First-principles data

Ac₃O₃(BO₃) in #36, (110) face | r²SCAN | IP 3.76 eV
Rb₂MgO₂ in #72, (010) face | r2SCAN+rVV10 | IP 2.21 eV